Simulation summary

| crystal | case | functional | remark | result |
|---|---|---|---|---|
| interstitial H near SiO2 on Si-strained Si0.75Ge0.25(110) | 4.3 Å into the amorphous SiO2 from interface 1, bonded to 1 Si at charge +1, bonded to 1 Si at charge -1, Fermi level at the VBM of Si0.75Ge0.25, against H2 molecules | r2SCAN | one site in one model; not checked against measurements | formation energy (charge 0) 2.26 eV |
| CH3O adsorbate on Ru(10-15) precovered with acetylacetonate (acac) at an areal density of 1.8 nm⁻² | 1.69 nm² cell, acac: acetylacetonate | optB88-vdW//rev-vdW-DF2 | the same calculation in rev-vdW-DF2 missed its lab check on clean surfaces | formation energy (against CH4(g), H2O(g) and H2(g)) -0.28 eV |
| hydrogen interstitial close to the amorphous La2O3/amorphous HfO2 interface | 5.3 Å into the amorphous La2O3 from interface 2, bonded to 1 La + 1 O at charge +1, bonded to 3 La at charge -1, Fermi level at the VBM of amorphous La2O3, against H2 molecules | r2SCAN | one site in one model; not checked against measurements | formation energy (charge +1) -2.36 eV |
| O monovacancy near the interface of Al2O3-capped, As-terminated In0.5Ga0.5As(001) | 3.6 Å into the amorphous Al2O3 from interface 2, the lower As-terminated (001) face of In0.5Ga0.5As against Al2O3, at a site bonded to 3 Al, Fermi level at the VBM of In0.5Ga0.5As, against O2 molecules | HSE06 | one site in one model; includes a wider rearrangement of the stack; not checked against measurements | formation energy (charge +1) 6.24 eV |
| interstitial germanium close to the interface of a HfO2/SiO2 bilayer on (001)-oriented Si0.75Ge0.25 biaxially strained to the Si lattice constant | 2.3 Å into the amorphous SiO2 from interface 4, the lower (001) face of Si0.75Ge0.25 against SiO2, bonded to 3 O at charge +2, bonded to 1 H + 1 O + 1 Si at charge 0, Fermi level at the VBM of Si0.75Ge0.25, against Ge | HSE06 | one site in one model; the defect moves or rebonds away from this site; not checked against measurements | formation energy (charge 0) 1.59 eV |
| CH3NCH adspecies on the Al termination of Ni2Al3(10-11) | - | optB88-vdW//rev-vdW-DF2 | the same calculation in rev-vdW-DF2 missed its lab check | formation energy (against CH4(g), NH3(g) and H2(g)) 0.75 eV |
| interstitial O near the interface of SiO2 on Si3N4 | 3.0 Å into the amorphous SiO2 from interface 1, bonded to 2 Si at charge 0, bonded to 2 Si at charge -2, Fermi level at the VBM of amorphous Si3N4, against O2 molecules | r2SCAN | one site in one model; not converged with the cell's size; not checked against measurements | formation energy (charge -2) 2.89 eV |
| O_i defect in amorphous In-Zn oxide, cation ratio In:Zn = 2:1 | at a site where it rests at charge 0 as a peroxide ion, with O bonded to In at 2.26 Å, In at 2.31 Å, In at 2.34 Å, and O bonded to In at 2.22 Å, In at 2.33 Å, Zn at 2.47 Å, Fermi level at the conduction band minimum, against ½O2 | r2SCAN | a learned potential made the glass; not checked against measurements, and a related check on crystals missed; one site in one model; includes a lasting rearrangement of the glass | formation energy (charge -2) -0.70 eV |